First-principles data

With Quantum ESPRESSO (PBE, equivalent core), we obtain for H3C–Si(NH)–Si–H dimers at +1.5% strain a Si 2p shift of the left atom of 0.50 eV and a Si 2p shift of the right atom of 0.03 eV.
Calculations on matlockite (PbClF) with HSE06+D3 yield a net moment of 0.00 μB per atom.